DFT results

Ga4AsPSb2 (Pm) / r2SCAN meta-GGA (remark: doubtful: it includes the strain energy of another functional's geometry) / formation energy from the elements: -0.3 eV per atom